Simulation summary

two-step thermal ALD of Ru on Ru(0001), with a Ru(C5H4Et)2 dose followed by a H2 dose, doses: 10 Pa for 2 s then 100 Pa for 10 s, with 5 s purges by a mean-field microkinetic model on optB88-vdW//rev-vdW-DF2 (worse than guessing on published processes) (remark: this model missed its lab check; the model has no sink for the precursor's carbon, so any that stays limits growth; self-limited growth, with solid C favoured) -> net Ru growth per cycle (400 °C) 0.16 atoms/nm²